Simulation summary

We ran r²SCAN on rock-salt LuSe (Fm-3m) and found that its density of states N(E) averaged over approximately E_F ± 0.4 eV is 0.447 states/eV per atom and its maximum zone-centre vibrational frequency of the computational cell is 187.6 cm-1.

We ran HSE06 on MoIr5 (No. 10) and found that its density of states N(E) averaged over approximately E_F ± 0.4 eV is 0.485 states/eV per atom.

When AuAgIn3Sn (Pmm2) is calculated with r²SCAN, the density of states N(E) averaged over approximately E_F ± 0.4 eV is 0.351 states/eV per atom and the maximum zone-centre vibrational frequency of the computational cell is 147.1 cm-1.

When ZrNbTiN3 (No. 164) is calculated with HSE06, the density of states N(E) averaged over approximately E_F ± 0.4 eV is 0.211 states/eV per atom.

When CoGe2 (Cmce) (+1.5% biaxial strain in the (001) plane, other dimensions held) is calculated with r2SCAN+SOC, the density of states N(E) averaged over approximately E_F ± 0.4 eV is 0.423 states/eV per atom.

When Ni2PtAg3Bi6 (No. 148) is calculated with r2SCAN+rVV10, the density of states N(E) averaged over approximately E_F ± 0.4 eV is 0.368 states/eV per atom and the mixing energy relative to PtAgBi2 and NiAgBi2 in the P-3m1 structure is 1.228 meV atom⁻¹.

When PtAl5 (No. 140) is calculated with SG4, the density of states N(E) averaged over approximately E_F ± 0.4 eV is 0.256 states/eV per atom.

We ran PBEsol on Rb2N2F (No. 12) and found that its density of states N(E) averaged over approximately E_F ± 0.4 eV is 0.404 states/eV per atom and its maximum zone-centre vibrational frequency of the computational cell is 1905 cm-1.

When In6N2PAs3 (No. 156) is calculated with HSE06, the density of states N(E) averaged over approximately E_F ± 0.4 eV is 0.064 states/eV per atom.

When GeSn2 (No. 156) is calculated with HSE06, the density of states N(E) averaged over approximately E_F ± 0.4 eV is 0.074 states/eV per atom.

When BaSb2Bi (No. 12) is calculated with vdW-DF-cx, the density of states N(E) averaged over approximately E_F ± 0.4 eV is 0.277 states/eV per atom.

We ran HISS on Ta3NbMo2C6 (No. 156) and found that its density of states N(E) averaged over approximately E_F ± 0.4 eV is 0.306 states/eV per atom.

We ran HSE06 on half-Heusler DyPtBi and found that its density of states N(E) averaged over approximately E_F ± 0.4 eV is 1.328 states/eV per atom, its spin polarization near the Fermi level is -97.82 % and its maximum spin magnetic moment on a single atom is 4.996 μ_B.

When Ta2AlCo5 (No. 21) is calculated with PBEsol+SOC, the density of states N(E) averaged over approximately E_F ± 0.4 eV is 1.050 states/eV per atom, the maximum spin magnetic moment on a single atom is 0.930 μ_B and the magnitude of the largest atomic orbital magnetic moment is 0.063 μ_B.

When W2Ti2S7Se (P3m1) (+3% biaxial strain in the (0001) plane) is calculated with optB86b-vdW, the density of states N(E) averaged over approximately E_F ± 0.4 eV is 0.329 states/eV per atom.

We ran r²SCAN on HfZrTi2Ta4Ge4 (No. 38) (at 4 GPa) and found that its density of states N(E) averaged over approximately E_F ± 0.4 eV is 0.498 states/eV per atom.

We ran AM05 on LuWO4 (No. 13) and found that its density of states N(E) averaged over approximately E_F ± 0.4 eV is 0.435 states/eV per atom.

We ran PBEsol on Hf4SnPbAs6 (I-42m) (+1.6% biaxial strain in the (100) plane) (remark: doubtful) and found that its density of states N(E) averaged over approximately E_F ± 0.4 eV is 0.408 states/eV per atom and its E_strained − E_unstrained is 8.308 meV atom⁻¹.

We ran PBEsol on Zr2Se (No. 63) and found that its density of states N(E) averaged over approximately E_F ± 0.4 eV is 0.587 states/eV per atom and its maximum zone-centre vibrational frequency of the computational cell is 247.2 cm-1.

When Zn3Ga (No. 2) is calculated with optB86b-vdW, the density of states N(E) averaged over approximately E_F ± 0.4 eV is 0.269 states/eV per atom.

We ran HSE06 on Ba3Pt3Al2ZnIn3 (No. 8) and found that its density of states N(E) averaged over approximately E_F ± 0.4 eV is 0.449 states/eV per atom and its mixing energy relative to BaPtZnIn and BaPtAlIn in the R3m structure is -8.666 meV atom⁻¹.

When PdAl (No. 166) is calculated with HSEsol, the density of states N(E) averaged over approximately E_F ± 0.4 eV is 0.258 states/eV per atom.

When In4NAs3 (No. 25) is calculated with r2SCAN+D3(BJ)-ATM+SOC, the density of states N(E) averaged over approximately E_F ± 0.4 eV is 0.046 states/eV per atom.

When V3Cu2 (No. 139) is calculated with HSE06, the density of states N(E) averaged over approximately E_F ± 0.4 eV is 0.501 states/eV per atom and the maximum zone-centre vibrational frequency of the computational cell is 322.4 cm-1.